crystal	method	bulk modulus [GPa]	experimental value
Ag	optB88-vdW	109	bulk modulus 104 GPa (fcc)